Calculated properties

lanthanum ytterbium oxide perovskite | HSE06 | electronic DOS in a window of about ±0.4 eV centered on the Fermi energy 0.453 states/eV per atom
Ag$_{4}$Au$_{5}$ [I4/mmm], neutral Ag vacancy, 27-atom cell | r2SCAN | electronic DOS in a window of about ±0.4 eV centered on the Fermi energy 0.251 states/eV per atom
Ge$_{2}$ScY [Pmc2$_{1}$], neutral Sc-on-Y antisite defect, 32-atom cell | r2SCAN | electronic DOS in a window of about ±0.4 eV centered on the Fermi energy 0.462 states/eV per atom
GeIrTi [P$\bar{6}$2c], Pb at the Ge position, 1 in 12 | r²SCAN+SOC (remark: doubtful: the average over energy may be far from the value at the Fermi level itself, and can even change the other way) | electronic DOS in a window of about ±0.4 eV centered on the Fermi energy 0.359 states/eV per atom
MoO$_{6}$Ra$_{2}$Y [Fm$\bar{3}$m] | rMS-RPBEl | electronic DOS in a window of about ±0.4 eV centered on the Fermi energy 0.405 states/eV per atom
B$_{3}$Nb$_{2}$V$_{2}$ [C2/m] | LDA | electronic DOS in a window of about ±0.4 eV centered on the Fermi energy 0.482 states/eV per atom
As$_{2}$IrLaPd [P4/nmm] | PBEsol | electronic DOS in a window of about ±0.4 eV centered on the Fermi energy 0.444 states/eV per atom
BaCaCuAl [R3m] | TM | electronic DOS in a window of about ±0.4 eV centered on the Fermi energy 0.931 states/eV per atom
SrMg2Rh2 [I4/mmm], Pb substituting for Mg, 1 in 10 | LDA | electronic DOS in a window of about ±0.4 eV centered on the Fermi energy 0.450 states/eV per atom
LaPdRuSi$_{2}$ [I$\bar{4}$m2], Zr at the La position, 1 in 9 | r²SCAN+rVV10+SOC | electronic DOS in a window of about ±0.4 eV centered on the Fermi energy 0.500 states/eV per atom
Fe$_{7}$Ni$_{2}$Pt$_{3}$ [P2/m] | PBEsol | electronic DOS in a window of about ±0.4 eV centered on the Fermi energy 0.967 states/eV per atom | spin polarisation near the Fermi level -32.60 % | largest on-site spin moment 2.722 Bohr magnetons
tungsten digermanide (WGe$_{2}$) [I4/mmm], Mg at the Ge position, 1 in 18 | PBEsol | electronic DOS in a window of about ±0.4 eV centered on the Fermi energy 0.302 states/eV per atom
Bi$_{5}$Sr$_{8}$Zn [I$\bar{4}$], neutral Bi vacancy (site 1 of 2), 28-atom cell | HSE06 | electronic DOS in a window of about ±0.4 eV centered on the Fermi energy 0.454 states/eV per atom
PSb$_{3}$Te$_{4}$Y$_{8}$ [R$\bar{3}$m], neutral Sb-on-Y antisite defect (next to 3 Sb and 3 Te), 32-atom cell | r2SCAN | electronic DOS in a window of about ±0.4 eV centered on the Fermi energy 0.393 states/eV per atom
C$_{2}$SiV$_{4}$ [Cmcm], Sb at the Si position, 1 in 6 | r²SCAN+D3(BJ) | electronic DOS in a window of about ±0.4 eV centered on the Fermi energy 0.581 states/eV per atom
Al$_{2}$LaSiZn [I4mm], Sr at the La position, 1 in 9 | r2SCAN | electronic DOS in a window of about ±0.4 eV centered on the Fermi energy 0.410 states/eV per atom
C$_{2}$Nb$_{2}$TiW [Pm], neutral W vacancy (site 2 of 2), 24-atom cell | HSEsol | electronic DOS in a window of about ±0.4 eV centered on the Fermi energy 0.387 states/eV per atom
CoPt3 [Pm-3m], Nb substituting for Co, 11.1% Nb | HSE06 | electronic DOS in a window of about ±0.4 eV centered on the Fermi energy 0.538 states/eV per atom | spin polarisation near the Fermi level 0.27 % | total spin moment m$_{s}$ of the cell 27.23 Bohr magnetons | largest on-site spin moment 2.537 Bohr magnetons
MnNi2Al4 [R-3m], Ag substituting for Ni, 1 in 8 | PBEsol | electronic DOS in a window of about ±0.4 eV centered on the Fermi energy 0.548 states/eV per atom | spin polarisation near the Fermi level -47.13 % | total spin moment m$_{s}$ of the cell 5.905 Bohr magnetons | largest on-site spin moment 1.965 Bohr magnetons
TiSiGe [Fdd2] | PBEsol | electronic DOS in a window of about ±0.4 eV centered on the Fermi energy 0.370 states/eV per atom
CaIn$_{6}$Pd$_{6}$ [C2/m] | HSEsol | electronic DOS in a window of about ±0.4 eV centered on the Fermi energy 0.390 states/eV per atom
AlC$_{2}$Nb$_{2}$W [P3m1] | r²SCAN+SOC | electronic DOS in a window of about ±0.4 eV centered on the Fermi energy 0.408 states/eV per atom
YPd5Si [P4/mmm], Ni substituting for Pd (12-fold site), 1 in 20 | rMS-RPBEl | electronic DOS in a window of about ±0.4 eV centered on the Fermi energy 0.209 states/eV per atom
CGeSi$_{3}$ [Cm], neutral C vacancy (next to 1 Ge and 3 Si), 40-atom cell | PBEsol | electronic DOS in a window of about ±0.4 eV centered on the Fermi energy 0.188 states/eV per atom